Task: estimate the r2SCAN result for CsRbSnCl6 (#216) (remark: doubtful: it includes the strain energy of another functional's geometry).
Answer: energy of mixing from Cs2SnCl6 and Rb2SnCl6 in the Fm-3m structure 2.435 meV/atom